{"formula": "orthorhombic PdGe", "case": "(0 0 1) facet, 9.3 Å thick film", "xc": "r²SCAN", "remark": "doubtful: it includes the strain energy of another functional's geometry", "surface energy [J/m2]": 1.32}
{"formula": "GaAlNP", "sg": "P3m1", "case": "(11-20) facet, 5.3 Å thick film", "xc": "GGA-PBEsol", "surface energy [J/m2]": 0.74}
{"formula": "MgZnSe2", "sg": "P3m1", "case": "(11-20) surface, 8.3 Å film", "xc": "PBE+D3", "remark": "doubtful: it includes the strain energy of another functional's geometry", "surface energy [J/m2]": 0.50}
{"formula": "dhcp Al", "case": "(10-11) facet, 7.8 Å thick film", "xc": "GGA-PBE", "surface energy [J/m2]": 0.87, "measured": "Al (fcc, Fm-3m): mean surface energy 1.169 J/m² (polycrystal, ultrasonic measurement)"}